We ran r2SCAN+rVV10 on hexagonal Rb2KBi (P63/mmc) and found that its mean Bader charge (Rb) is 0.66 e, its mean Bader charge (K) is 0.69 e and its mean Bader charge (Bi) is -2.02 e.
When monoclinic Rb2Cu3InF12 (C2/m) is calculated with r2SCAN, the mean Bader charge (Rb) is 0.94 e, the mean Bader charge (Cu) is 1.56 e, the mean Bader charge (In) is 2.19 e and the mean Bader charge (F) is -0.73 e.
We ran r2SCAN on tetragonal YNiZnGe2 (I-4m2) and found that its mean Bader charge (Y) is 1.68 e, its mean Bader charge (Ni) is -0.33 e, its mean Bader charge (Zn) is 0.18 e and its mean Bader charge (Ge) is -0.76 e.
We ran r2SCAN on triclinic Ni8Rh6Pt (P-1) and found that its mean Bader charge (Ni) is 0.19 e, its mean Bader charge (Rh) is -0.16 e and its mean Bader charge (Pt) is -0.50 e.
When monoclinic Ca4Mg3Ir2 (C2/m) is calculated with r2SCAN, the mean Bader charge (Ca) is 1.20 e, the mean Bader charge (Mg) is 0.72 e and the mean Bader charge (Ir) is -3.48 e.
We ran r2SCAN on monoclinic SrNiHfS3 (P21/m) and found that its mean Bader charge (Sr) is 1.51 e, its mean Bader charge (Ni) is 0.20 e, its mean Bader charge (Hf) is 2.07 e and its mean Bader charge (S) is -1.26 e.
We ran r2SCAN on monoclinic Y2Sc (Cm) and found that its mean Bader charge (Sc) is -0.09 e.
We ran r2SCAN on triclinic Ca4HfN4 (P-1) and found that its mean Bader charge (Ca) is 1.43 e, its mean Bader charge (Hf) is 2.13 e and its mean Bader charge (N) is -1.97 e.
When NiPdO3 (C2/c) is calculated with r2SCAN+U, the mean Bader charge (Ni) is 1.36 e, the mean Bader charge (Pd) is 1.49 e and the mean Bader charge (O) is -0.95 e.
We ran r2SCAN+rVV10 on orthorhombic Cs2NaTlBi2 (Ibam) and found that its mean Bader charge (Cs) is 0.67 e, its mean Bader charge (Na) is 0.79 e, its mean Bader charge (Tl) is 0.01 e and its mean Bader charge (Bi) is -1.07 e.
We ran r2SCAN on orthorhombic Zr2Ru5B4 (Pbam) and found that its mean Bader charge (Zr) is 1.66 e, its mean Bader charge (Ru) is -0.37 e and its mean Bader charge (B) is -0.36 e.
When trigonal InGeSe3 (P-31m) is calculated with r2SCAN+rVV10, the mean Bader charge (In) is 1.19 e, the mean Bader charge (Ge) is 0.76 e and the mean Bader charge (Se) is -0.65 e.
When orthorhombic ZnBeS2 (Pmn21) is calculated with r2SCAN, the mean Bader charge (Zn) is 0.96 e, the mean Bader charge (Be) is 1.68 e and the mean Bader charge (S) is -1.32 e.
We ran r2SCAN on orthorhombic HfTiAuN (Cmcm) and found that its mean Bader charge (Hf) is 1.81 e, its mean Bader charge (Ti) is 1.47 e, its mean Bader charge (Au) is -1.31 e and its mean Bader charge (N) is -1.98 e.
We ran r2SCAN on SrAu(SeO3)2 (C2/c) and found that its mean Bader charge (Sr) is 1.71 e, its mean Bader charge (Au) is 0.89 e, its mean Bader charge (Se) is 2.03 e and its mean Bader charge (O) is -1.11 e.
When triclinic C17H14ClN3O4S (P-1) is calculated with r2SCAN+rVV10, the mean Bader charge (C) is 0.24 e, the mean Bader charge (H) is 0.10 e, the mean Bader charge (O) is -0.85 e, the mean Bader charge (N) is -0.75 e, the mean Bader charge (S) is 0.37 e and the mean Bader charge (Cl) is -0.25 e.
When rhombohedral Zr3VFe8 (R3m) is calculated with r2SCAN, the mean Bader charge (Zr) is 1.36 e, the mean Bader charge (V) is 0.73 e and the mean Bader charge (Fe) is -0.60 e.
When tetragonal In3SnSe4 (I4/mmm) is calculated with r2SCAN+rVV10, the mean Bader charge (In) is 0.88 e, the mean Bader charge (Sn) is 0.93 e and the mean Bader charge (Se) is -0.89 e.
We ran r2SCAN on orthorhombic Hf3TiIn4 (Pmna) and found that its mean Bader charge (Hf) is 0.68 e, its mean Bader charge (Ti) is 0.79 e and its mean Bader charge (In) is -0.71 e.
When hexagonal MgRhGa (P-6m2) is calculated with r2SCAN, the mean Bader charge (Mg) is 1.61 e, the mean Bader charge (Rh) is -1.46 e and the mean Bader charge (Ga) is -0.15 e.
We ran r2SCAN on monoclinic Ba2AgUO6 (C2/m) and found that its mean Bader charge (Ag) is 0.98 e, its mean Bader charge (Ba) is 1.61 e, its mean Bader charge (U) is 2.89 e and its mean Bader charge (O) is -1.18 e.
We ran r2SCAN on cubic Ba2PtTiO6 (Fm-3m) and found that its mean Bader charge (Ba) is 1.59 e, its mean Bader charge (Pt) is 1.63 e, its mean Bader charge (Ti) is 2.29 e and its mean Bader charge (O) is -1.18 e.
When monoclinic CH5ClN6 (P21/c) is calculated with r2SCAN+rVV10, the mean Bader charge (C) is 1.62 e, the mean Bader charge (H) is 0.52 e, the mean Bader charge (N) is -0.58 e and the mean Bader charge (Cl) is -0.75 e.
When tetragonal Cs2SeBr2F4 (I4/mmm) is calculated with r2SCAN+rVV10, the mean Bader charge (Cs) is 0.90 e, the mean Bader charge (Se) is 1.85 e, the mean Bader charge (Br) is -0.42 e and the mean Bader charge (F) is -0.70 e.